{"compound": "zircon (ZrSiO4)", "system": "Mo interstitial (Mo_{i})", "method": "HSE", "remark": "a lower state may be missing; this method missed its lab check on levels", "ZPL of the conduction-band-to-defect transition (initial charge state +3) [eV]": 3.56, "structural relaxation energy after a defect of charge +3 captures an electron [eV]": 0.96, "avg. phonon energy (e⁻ capture at q = +3) [meV]": 78, "lower bound on the HR factor for electron capture at charge +3": 12.3, "configuration-coordinate crossing-point barrier for electron capture by the +3 charge state [eV]": 1.75, "peak emission energy E_em for electron capture at charge +3 (if radiative) [eV]": 2.60}